Simulation summary

Task: estimate the DFT-r2SCAN result for CrSnSe<sub>3</sub> (R-3).
Answer: modulus of rigidity (G) 26.7 GPa, Young's modulus E 70.2 GPa, Poisson's ratio 0.32, theoretical density 5.70 g/cm^3, bulk modulus 63.4 GPa and universal anisotropic index 0.07

Task: estimate the DFT-r2SCAN result for SrCaMgGa (F-43m).
Answer: modulus of rigidity (G) 19.3 GPa, Young's modulus E 47.5 GPa, Poisson's ratio 0.23, theoretical density 3.12 g/cm^3, bulk modulus 29.5 GPa and universal anisotropic index 1.4

Q: What does DFT-r2SCAN give for CaLa<sub>2</sub>NbO<sub>6</sub> (R-3)?
A: The modulus of rigidity (G) is 59.4 GPa, the Young's modulus E is 152 GPa, the Poisson's ratio is 0.28, the theoretical density is 5.91 g/cm^3, the bulk modulus is 114 GPa and the universal anisotropic index is 0.61.

Q: What does DFT-r2SCAN give for Ag<sub>2</sub>AlS<sub>3</sub> (Imm2)?
A: The modulus of rigidity (G) is 15.2 GPa, the Young's modulus E is 42.3 GPa, the Poisson's ratio is 0.39, the theoretical density is 4.32 g/cm^3, the bulk modulus is 62.7 GPa and the universal anisotropic index is 1.3.